Simulation summary

| formula | system | method | remark | result |
|---|---|---|---|---|
| reaction CF3C(O)2CHC(CF3)O* → hfac* + O* on Rh(211) | hfac: hexafluoroacetylacetonate | harmonic transition-state theory on RPBE//rev-vdW-DF2 | - | log10 of the forward rate constant in s⁻¹ at 200 °C 13.0; log10 of the forward rate constant in s⁻¹ at 300 °C 13.1; log10 of the forward rate constant in s⁻¹ at 400 °C 13.1; base-10 logarithm of the per-site reverse rate constant in s⁻¹ at 300 °C and unit coverages 2.4 |
| breakdown of CCHCH(O)CCC already adsorbed on molybdenum (110) into CCCCHO* and CHC* | - | harmonic transition-state theory on optB88-vdW//rev-vdW-DF2 | the same calculation in rev-vdW-DF2 missed its lab check on barriers | log10 of the forward rate constant in s⁻¹ at 200 °C 9.2; log10 of the forward rate constant in s⁻¹ at 300 °C 9.9; log10 of the forward rate constant in s⁻¹ at 400 °C 10.4; base-10 logarithm of the per-site reverse rate constant in s⁻¹ at 300 °C and unit coverages 0.2 |
| the reaction SiCl* + H* → HCl* + Si* on Co(0001) | - | harmonic transition-state theory on optB88-vdW//rev-vdW-DF2 | the same calculation in rev-vdW-DF2 missed its lab check on barriers; the path may rise further; only an estimate, as no saddle converged | log10(k_f/s⁻¹) at 200 °C, per site at unit coverages -15.1; log10(k_f/s⁻¹) at 300 °C, per site at unit coverages -9.9; log10(k_f/s⁻¹) at 400 °C, per site at unit coverages -6.1; base-10 logarithm of the per-site reverse rate constant in s⁻¹ at 300 °C and unit coverages 3.3 |
| SiCl₂I₂* → SiClI₂* + Cl* on Si-terminated TiSi(210) (b < c < a) | - | harmonic transition-state theory on optB88-vdW//rev-vdW-DF2 | the same calculation in rev-vdW-DF2 missed its lab check on barriers; an adsorbate has partly split; it probably has a faster way to split; no saddle was found on the path | log10 of the forward rate constant in s⁻¹ at 200 °C 12.0; log10 of the forward rate constant in s⁻¹ at 300 °C 12.4; log10 of the forward rate constant in s⁻¹ at 400 °C 12.6 |
| the reaction Ir(Me-amd)(CO)* → Ir(Me-amd)* + CO* on Ir(111) | Me-amd: N,N'-dimethylacetamidinate | harmonic transition-state theory on RPBE//rev-vdW-DF2 | - | log10 of the forward rate constant in s⁻¹ at 200 °C 13.0; log10 of the forward rate constant in s⁻¹ at 300 °C 13.1; log10 of the forward rate constant in s⁻¹ at 400 °C 13.1; base-10 logarithm of the per-site reverse rate constant in s⁻¹ at 300 °C and unit coverages 4.6 |
| RuHOF₃* → RuOF₃* + H* on Ru(0001) | - | harmonic transition-state theory on r2SCAN+rVV10//rev-vdW-DF2 | the same calculation in rev-vdW-DF2 missed its lab check on barriers; further bonds break past the saddle | log10 of the forward rate constant in s⁻¹ at 200 °C 8.8; log10 of the forward rate constant in s⁻¹ at 300 °C 9.7; log10 of the forward rate constant in s⁻¹ at 400 °C 10.3; base-10 logarithm of the per-site reverse rate constant in s⁻¹ at 300 °C and unit coverages 4.8 |
| reaction Ti(CH3CH(CH3)O)* → Ti(CH3C(CH3)O)* + H* on Al-terminated γ-TiAl(110) | - | harmonic transition-state theory on r2SCAN+rVV10//rev-vdW-DF2 | the same calculation in rev-vdW-DF2 missed its lab check on barriers; the energy of spin polarization is rev-vdW-DF2's; the barrier may be too low, as DFT didn't follow the whole path; the slab's lower magnetic state isn't used | log10 of the forward rate constant in s⁻¹ at 200 °C 6.2; log10 of the forward rate constant in s⁻¹ at 300 °C 7.3; log10 of the forward rate constant in s⁻¹ at 400 °C 8.1; base-10 logarithm of the per-site reverse rate constant in s⁻¹ at 300 °C and unit coverages 6.7 |
| dissociation of adsorbed AlH(CH₃)Cl into AlH(CH₃)* and Cl* on Al-terminated Al₃Ta(110) | - | harmonic transition-state theory on rev-vdW-DF2 | this method missed its lab check on barriers | log10 of the forward rate constant in s⁻¹ at 200 °C 8.7; log10 of the forward rate constant in s⁻¹ at 300 °C 9.4; log10 of the forward rate constant in s⁻¹ at 400 °C 9.9; base-10 logarithm of the per-site reverse rate constant in s⁻¹ at 300 °C and unit coverages 12.9; log₁₀ of the surface reaction probability per collision from the gas phase at 300 °C 0.0 |
| CH₃NH(ads) → CH₂NH(ads) + H(ads) on Si-terminated tetragonal MoSi₂(112) | - | harmonic transition-state theory on optB88-vdW//rev-vdW-DF2 | the same calculation in rev-vdW-DF2 missed its lab check on barriers | log10 of the forward rate constant in s⁻¹ at 200 °C -0.2; log10 of the forward rate constant in s⁻¹ at 300 °C 1.8; log10 of the forward rate constant in s⁻¹ at 400 °C 3.3; base-10 logarithm of the per-site reverse rate constant in s⁻¹ at 300 °C and unit coverages 4.8 |
| N(CH₃)₃(ads) → CH₃N(CH₂)CH₃(ads) + H(ads) on Al-terminated θ-phase CuAl₂(001) | - | harmonic transition-state theory on RPBE//rev-vdW-DF2 | - | log10 of the forward rate constant in s⁻¹ at 200 °C -2.3; log10 of the forward rate constant in s⁻¹ at 300 °C 0.3; log10 of the forward rate constant in s⁻¹ at 400 °C 2.1; base-10 logarithm of the per-site reverse rate constant in s⁻¹ at 300 °C and unit coverages 1.9; log₁₀ of the surface reaction probability per collision from the gas phase at 300 °C -15.4 |
| dissociation of adsorbed AlHBr₂ into AlHBr* and Br* on Al-terminated Al₃Ti(110) | - | harmonic transition-state theory on r2SCAN+rVV10//rev-vdW-DF2 | the same calculation in rev-vdW-DF2 missed its lab check on barriers | log10 of the forward rate constant in s⁻¹ at 200 °C 9.5; log10 of the forward rate constant in s⁻¹ at 300 °C 10.0; log10 of the forward rate constant in s⁻¹ at 400 °C 10.4; base-10 logarithm of the per-site reverse rate constant in s⁻¹ at 300 °C and unit coverages 12.4; log₁₀ of the surface reaction probability per collision from the gas phase at 300 °C 0.0 |
| dissociation of adsorbed HCO into CO* and H* on Si-terminated TaSi₂(101̄2) | - | harmonic transition-state theory on rev-vdW-DF2 | this method missed its lab check on barriers; the surface itself rearranges | log10 of the forward rate constant in s⁻¹ at 200 °C 5.8; log10 of the forward rate constant in s⁻¹ at 300 °C 7.2; log10 of the forward rate constant in s⁻¹ at 400 °C 8.2; base-10 logarithm of the per-site reverse rate constant in s⁻¹ at 300 °C and unit coverages 3.8 |
| *HCO → *CO + *H on the Al/Co-terminated CoAl(110) facet | - | harmonic transition-state theory on RPBE//rev-vdW-DF2 | the saddle is mainly another motion than the bond's breaking | log10 of the forward rate constant in s⁻¹ at 200 °C 7.9; log10 of the forward rate constant in s⁻¹ at 300 °C 8.9; log10 of the forward rate constant in s⁻¹ at 400 °C 9.5; base-10 logarithm of the per-site reverse rate constant in s⁻¹ at 300 °C and unit coverages -5.3 |
| reaction Ta(Cp)* → Ta(cyclo[CCHCHCHCH])* + H* on N-terminated ε-TaN(10-11) | - | harmonic transition-state theory on RPBE//rev-vdW-DF2 | - | log10 of the forward rate constant in s⁻¹ at 200 °C 5.7; log10 of the forward rate constant in s⁻¹ at 300 °C 6.9; log10 of the forward rate constant in s⁻¹ at 400 °C 7.7; base-10 logarithm of the per-site reverse rate constant in s⁻¹ at 300 °C and unit coverages 5.2 |
| the reaction SiH4* → SiH3* + H* on Si-terminated C54-TiSi2(111) precovered with 3.7 N(CH3)2 per nm² | 1.36 nm² cell | harmonic transition-state theory on optB88-vdW//rev-vdW-DF2 | the same calculation in rev-vdW-DF2 missed its lab check on clean surfaces' barriers; an adsorbed state may be short-lived; it may split as it lands; the barrier may be far too high, as the top wasn't joined to the reactant; no saddle, as the path falls straight to the products | log10 of the forward rate constant in s⁻¹ at 200 °C 4.0; log10 of the forward rate constant in s⁻¹ at 300 °C 5.0; log10 of the forward rate constant in s⁻¹ at 400 °C 5.8 |
| the reaction Ru(chd)* → Ru* + chd* on Al-terminated RuAl(100) | chd: 1,3-cyclohexadiene | harmonic transition-state theory on RPBE//rev-vdW-DF2 | only an estimate, as no saddle converged | log10 of the forward rate constant in s⁻¹ at 200 °C -5.3; log10 of the forward rate constant in s⁻¹ at 300 °C -2.2; log10 of the forward rate constant in s⁻¹ at 400 °C -0.1; base-10 logarithm of the per-site reverse rate constant in s⁻¹ at 300 °C and unit coverages 5.8 |